At the PBEsol ΔSCF on r2SCAN+rVV10 geometries level, a Mo atom (bonded to 10 C, and to 3 Mo of the surface) of intact adsorbed Mo(C6H6)2 on bare Mo(110) surface (coverage 0.89 per nm²) (remark: its lab check passed, but had no case like this; partly dissociated, with a bond stretched by over 18%; at best metastable, as a reacted form is lower; less sure for a transition metal in a compound) shows a Mo 3d5/2 BE (vs. E_F, one-point calibration to experiment) of 228.00 eV and a Mo 3d5/2 relative binding energy (substrate line set to zero) of 0.11 eV.